Task: estimate the PBEsol ΔSCF on r²SCAN+rVV10 geometries result for a C atom (in C7H11NZr; bonded to H, 2 C and Zr; one of 5 alike) of the adsorbed product of the step O-H* + O-Zr(C5H5)(NMe2)2* → (O)2Zr(C5H5)(NMe2)* + HNMe2 (earlier: ZrCp(NMe2)3 binds at O-H and loses NMe2 as HNMe2) on amorphous InGaZnO4 with 6.9 OH per nm² (coverage 0.86 per nm²) (remark: not checked against measurements; one small patch, and a learned potential made the glass; the surface is metastable, as it has a lower form; the product may have lower forms).
Answer: core-level C 1s binding-energy shift relative to C bonded to H, 2 C and Zr in gaseous ZrCp(NMe2)3 0.01 eV

Task: estimate the r²SCAN ΔSCF on r²SCAN+rVV10 geometries result for a C atom (in C5H7O; bonded to 3 H and C; one of 2 alike) of reacted acetylacetone (enol) (split into C5H7O (on Ti), O (on Ti) and H (on Ti)) on bare Ti(0001) (coverage 0.84 per nm²) (remark: not checked against measurements; other products may be lower).
Answer: core-level C 1s binding-energy shift (relative to C bonded to 3 H and C in gaseous Hacac, a mean over 2 such atoms, after adding the adsorbate-free surface's work function) -1.67 eV, initial-state part of the C 1s shift (relative to C bonded to 3 H and C in gaseous Hacac, a mean over 2 such atoms, after adding the adsorbate-free surface's work function) 0.99 eV and final-state (screening) part of the C 1s shift (relative to C bonded to 3 H and C in gaseous Hacac, a mean over 2 such atoms, after adding the adsorbate-free surface's work function) -2.66 eV

Q: What does RPBE ΔSCF on r²SCAN+rVV10 geometries give for a C atom (in C5H5; bonded to H and 2 C, and to Cu of the surface; one of 4 alike) of reacted MgCp2 (split into C5H5Mg (on Cu) and C5H5 (on Cu)) on bare Cu(100) (coverage 0.99 per nm²) (remark: not checked against measurements; other products may be lower)?
A: The core-level C 1s binding-energy shift (relative to C bonded to H, 2 C and Mg in gaseous MgCp2, after adding the adsorbate-free surface's work function) is -1.37 eV.

Q: What does r²SCAN ΔSCF on r²SCAN+rVV10 geometries give for a C atom (bonded to 3 C and Ru; one of 2 alike) of intact adsorbed (2,4-dimethylpentadienyl)(ethylcyclopentadienyl)ruthenium on adsorbate-free Mo(110) (θ = 0.89 nm⁻²) (remark: not checked against measurements; partly dissociated, with a bond stretched by over 18%)?
A: The core-level C 1s binding-energy shift (relative to C bonded to 3 C and Ru in gaseous Ru(EtCp)(dmpd), a mean over 2 such atoms, after adding the adsorbate-free surface's work function) is -0.66 eV, the initial-state part of the C 1s shift (relative to C bonded to 3 C and Ru in gaseous Ru(EtCp)(dmpd), a mean over 2 such atoms, after adding the adsorbate-free surface's work function) is 1.52 eV and the final-state (screening) part of the C 1s shift (relative to C bonded to 3 C and Ru in gaseous Ru(EtCp)(dmpd), a mean over 2 such atoms, after adding the adsorbate-free surface's work function) is -2.18 eV.

Task: estimate the PBEsol ΔSCF on r²SCAN+rVV10 geometries result for a C atom (bonded to H, 2 C and Hf; one of 8 alike) of intact adsorbed Hf(MeCp)2Me(OMe) on hydroxylated monoclinic ZrO2(-111), with 4.5 bridging OH per nm² (coverage 0.75 per nm²) (remark: not checked against measurements).
Answer: core-level C 1s binding-energy shift (relative to C bonded to H, 2 C and Hf in gaseous Hf(MeCp)2Me(OMe), a mean over 8 such atoms) -0.70 eV

Q: What does HSE06 ΔSCF on r²SCAN+rVV10 geometries give for a C atom (bonded to 3 H and Si; one of 3 alike) of intact adsorbed SiMe3Cl on pristine Si0.5Ge0.5(100) with buckled dimers in a p(2×2) arrangement (θ = 0.82 nm⁻²) (remark: not checked against measurements; one random arrangement of the alloy; at best metastable, as a reacted form is lower)?
A: The C 1s XPS chemical shift vs. C bonded to 3 H and one Si in gas-phase TMCS is -0.46 eV.

Q: What does r²SCAN ΔSCF on r²SCAN+rVV10 geometries give for a C atom (in C6H18HfN3; bonded to 3 H and N; one of 6 alike) of the adsorbed product of the step O-H* + Hf(NMe2)4 → O-Hf(NMe2)3* + HNMe2 on 4H-SiC(0001), with one OH on each top Si atom (coverage 1.02 per nm²) (remark: not checked against measurements; an idealized termination; the product may have lower forms)?
A: The C 1s binding-energy shift relative to gas-phase Hf(NMe2)4 (C bonded to 3 H and N), averaged over 8 atoms of this kind is -0.92 eV, the initial-state part of the C 1s shift relative to C bonded to 3 H and N in gaseous Hf(NMe2)4, a mean over 8 such atoms is 0.11 eV and the ΔE_FS for C 1s relative to C bonded to 3 H and N in gaseous Hf(NMe2)4, mean of 8 such atoms is -1.03 eV.

Task: estimate the HSE06 ΔSCF on r²SCAN+rVV10 geometries result for a C atom (in C6H6N; bonded to H and 2 C; one of 5 alike) of the adsorbed product of the step OH* + aniline → NHPh* + H2O on HfO2(-111) (monoclinic, hydroxylated, 2.3 terminal OH nm⁻² + 2.3 bridging OH nm⁻²) (θ = 0.76 nm⁻²) (remark: not checked against measurements; the product may have lower forms).
Answer: core-level C 1s binding-energy shift (relative to C bonded to H and 2 C in gaseous aniline, C-C 1.39 to 1.40 Å) -0.63 eV

Task: estimate the PBEsol ΔSCF on r²SCAN+rVV10 geometries result for a C atom (in C2H6Al; bonded to 3 H and Al; one of 2 alike) of reacted AlMe3 (split into C2H6AlCl (with Cl from the slab, with no bond to the surface) and CH3 (on Si)) on Cl-covered α-cristobalite SiO2(101) (Cl coverage = 4.9 nm⁻²) (θ = 0.61 nm⁻²) (remark: not checked against measurements; other products may be lower).
Answer: ΔE_B(C 1s) relative to gaseous Me3Al (reference C bound to 3 H and Al) -0.46 eV

Task: estimate the HSE06 ΔSCF on r²SCAN geometries result for the B–Be complex (B_C–Be_C) in C in Fd-3m, #227 (charge -1, atom: C with 3 C at 1.50 to 1.54 Å and 1 Be at 1.60 Å, 1.6 Å from the defect) (remark: such values missed their lab check; one k-point can split like atoms by about 0.3 eV).
Answer: change in carbon 1s binding energy from its perfect-crystal value -2.99 eV

Task: estimate the HSE06 ΔSCF on r²SCAN+rVV10 geometries result for a C atom (in C2H6In; bonded to 3 H and In; one of 2 alike) of the adsorbed product of the step O-H* + InMe3 → O-InMe2* + CH4 on AlN(10-10), with one OH on each top Al and one H on each top N (coverage 1.08 per nm²) (remark: not checked against measurements; the surface is metastable, as it has a lower form; the product may have lower forms).
Answer: shift in carbon 1s binding energy from that of carbon bonded to 3 H and In in trimethylindium vapour -0.78 eV

Q: What does r²SCAN ΔSCF on r²SCAN+rVV10 geometries give for a C atom (in C5HF6O2; bonded to 3 F and C; one of 2 alike) of reacted hexafluoroacetylacetone (enol) (split into C5HF6O2 (on Cu) and H (on O)) on bare Cu2O(111) (coverage 0.81 per nm²) (remark: not checked against measurements; another termination may be more stable; the surface is metastable, as it has a lower form; includes a rearrangement of the slab; other products may be lower; less sure, as electrons probably drifted into a level that the hole pulls down)?
A: The C 1s core-level shift relative to C bonded to 3 F and C in gas-phase Hhfac, averaged over 2 such atoms is -1.59 eV and the final-state (screening) part of the C 1s shift (relative to C bonded to 3 F and C in gaseous Hhfac, a mean over 2 such atoms) is -1.57 eV.

Task: estimate the PBEsol ΔSCF on r²SCAN+rVV10 geometries result for a C atom (in C9H9O3Ru; bonded to 3 C and Ru; one of 2 alike) of the adsorbed product of the step Ru(dmbd)(CO)3 → C9H9O3Ru* + H* (Ru(dmbd)(CO)3 dissociates at a C-H bond of one of the diene's methyls; dmbd = 2,3-dimethylbutadiene) on Pt(111)-(2×2) with 0.25 ML of O in fcc sites (θ = 0.94 nm⁻²) (remark: not checked against measurements; the program warned about the relaxation's electronic state; the product may have lower forms).
Answer: core-level C 1s binding-energy shift (relative to C bonded to 3 C and Ru in gaseous Ru(dmbd)(CO)3, after adding the adsorbate-free surface's work function) -1.10 eV

Task: estimate the PBEsol ΔSCF on r²SCAN+rVV10 geometries result for a C atom (bonded to H, 2 C and Hf; one of 5 alike) of intact adsorbed HfCp(NMe2)3 on adsorbate-free Pd(111) (θ = 0.95 nm⁻²) (remark: not checked against measurements; the hole is probably overscreened in this small cell; a charge-transfer final state, so the main line may lie higher).
Answer: core-level C 1s binding-energy shift (relative to C bonded to H, 2 C and Hf in gaseous HfCp(NMe2)3, after adding the adsorbate-free surface's work function) 0.51 eV

Task: estimate the PBEsol ΔSCF on r²SCAN+rVV10 geometries result for a C atom (bonded to 3 H and Si; one of 3 alike) of intact adsorbed SiHMe3 on bare (0001)-oriented β-Si3N4 surface (θ = 0.67 nm⁻²) (remark: not checked against measurements; the surface is metastable, as it has a lower form; at best metastable, as a reacted form is lower).
Answer: core-level C 1s binding-energy shift (relative to C bonded to 3 H and Si in gaseous SiHMe3) 0.13 eV

Task: estimate the PBEsol ΔSCF on HSE06 geometries result for a C atom (bonded to 1 O at 1.52 Å and 3 Si at 1.89 to 1.93 Å; 2.1 Å from the defect's centre; 0.3 Å into the 4H-SiC from the interface) at interstitial H (charge +1; 1.3 Å into the amorphous SiO2 from the interface) in a stack of SiO2 on a 4H-SiC(1-100) substrate (remark: atoms' shifts narrowly missed their lab check; one small model of the interface).
Answer: change in the same atom's C 1s binding energy on introducing the defect 1.09 eV, C 1s binding-energy shift excluding final-state screening, vs. the same atom with no defect 1.08 eV and final-state (screening) contribution to the C 1s binding energy shift relative to the same atom in the defect-free structure 0.01 eV

Task: estimate the HSE06 ΔSCF on r²SCAN+rVV10 geometries result for a C atom (in CH3Al; bonded to 3 H and Al) of the adsorbed product of the step O-H* + O-AlMe2* → (O)2AlMe* + CH4 (earlier: AlMe3 monomer binds at O-H and loses Me as CH4) on amorphous Ta2O5 with 4.7 OH per nm² (coverage 0.79 per nm²) (remark: not checked against measurements; one small patch, and a learned potential made the glass; the surface is metastable, as it has a lower form; the product may have lower forms).
Answer: ΔE_B(C 1s) relative to gaseous Me3Al (reference C bound to 3 H and Al) -1.22 eV

Task: estimate the PBEsol ΔSCF on r²SCAN+rVV10 geometries result for a C atom (in a molecule with no bond to the surface; bonded to 3 H and Si; 1.5 Å above the adsorbate-free surface's top heavy atom) of intact adsorbed SiMe3(OMe) on (0001) face of ruthenium with 25% of its hcp hollows filled by oxygen in a 2×2 superstructure (θ = 0.99 nm⁻²) (remark: not checked against measurements).
Answer: core-level C 1s binding-energy shift (relative to C bonded to 3 H and Si in gaseous SiMe3(OMe), after adding the adsorbate-free surface's work function) -0.78 eV

Task: estimate the PBEsol ΔSCF on r²SCAN+rVV10 geometries result for a C atom (in C7H18NSi, which has no bond to the surface; bonded to 3 H and Si; C-Si 1.85 Å; one of 2 alike) of reacted trimethyl(pyrrolidino)silane (turned into C7H18NSi (with H from the slab, with no bond to the surface)) on TiN(111) with a mixed O/OH termination (O:OH = 2:1) filling all sites of the next N layer (θ = 1.08 nm⁻²) (remark: not checked against measurements; an idealized termination; other products may be lower; the hole is probably overscreened in this small cell; a charge-transfer final state, so the main line may lie higher).
Answer: core-level C 1s binding-energy shift (relative to C bonded to 3 H and Si in gaseous SiMe3(NC4H8), after adding the adsorbate-free surface's work function) -0.34 eV

Task: estimate the PBEsol ΔSCF on r²SCAN+rVV10 geometries result for a C atom (in C2H3O2; bonded to 3 H and C) of the adsorbed product of the step OH* + AcOH → OAc* + H2O on hydroxylated wurtzite ZnO(0001), with 5.6 bridging OH per nm² (coverage 0.92 per nm²) (remark: not checked against measurements; the slab has an unscreened polarization field; the product may have lower forms).
Answer: ΔBE(C 1s) vs. C bonded to 3 H and C in AcOH(g) -2.80 eV

Q: What does PBEsol ΔSCF on r²SCAN+rVV10 geometries give for a C atom (bonded to 3 H and N; C-N 1.45 Å; one of 8 alike) of intact adsorbed Ta(NMe2)5 on bare (0001) surface of α-Al2O3 (θ = 0.73 nm⁻²) (remark: not checked against measurements; partly dissociated, with a bond stretched by over 18%; at best metastable, as a reacted form is lower)?
A: The ΔBE(C 1s) referenced to C with 3 H neighbors and one N neighbor in gaseous Ta(NMe2)5 is -0.04 eV.

Q: What does RPBE ΔSCF on r²SCAN+rVV10 geometries give for a C atom (bonded to H and 2 C, and to 2 W of the surface; one of 3 alike) of intact adsorbed HfCp(NMe2)3 on bare W(110) (coverage 0.88 per nm²) (remark: not checked against measurements; partly dissociated, with a bond stretched by over 18%)?
A: The core-level C 1s binding-energy shift (relative to C bonded to H, 2 C and Hf in gaseous HfCp(NMe2)3, after adding the adsorbate-free surface's work function) is -0.92 eV.

Task: estimate the PBEsol ΔSCF on r²SCAN+rVV10 geometries result for a C atom (in C2H6N; bonded to 3 H and N; one of 2 alike) of reacted SiMe2(NMe2)2 (split into C4H12NSi (on Ga and O) and C2H6N (on Ga)) on bare (010)-oriented β-Ga2O3 surface (θ = 0.73 nm⁻²) (remark: not checked against measurements; the surface is metastable, as it has a lower form; other products may be lower).
Answer: C 1s binding energy shift relative to C bonded to 3 H and one N in gas-phase SiMe2(NMe2)2 0.21 eV

Q: What does PBEsol ΔSCF on r²SCAN+rVV10 geometries give for a C atom (bonded to H, N and C; one of 2 alike) of intact adsorbed pyridine on clean anatase-TiO2(101) slab (θ = 0.86 nm⁻²) (remark: not checked against measurements)?
A: The C 1s CLBE shift referenced to the C bonded to H, N and C in the free pyridine molecule is -0.07 eV.